* Sr2Ga2GeO7 melilite: HSE06 calculated band gap 4.79 eV
* Hf3Ti7Ga3Sb3 (space group P-62m): r2SCAN calculated band gap 0.00 eV
* Ta3Pd2 (space group I4/mmm): PBEsol calculated band gap 0.00 eV
* ScPd6Sn (space group Fm-3m): r2SCAN calculated band gap 0.00 eV